Calculated properties

4H-carborundum (space group P63mc, no. 186), W(i), 4H polytype, charge +3, spin 1/2, about Cs symmetry, nucleus: C with 4 Si at 1.89 to 2.04 Å and 1 W at 2.17 Å, 2.17 Å from the atom with the most spin, mean of 2 alike
functional: DD-PBE0 on HSE06 geometries
A_iso(¹³C): 1.14 MHz
b(¹³C) (where A∥ = a + 2b): 5.48 MHz
spin-up minus spin-down electron count in the atom's Voronoi cell: 0.057 electrons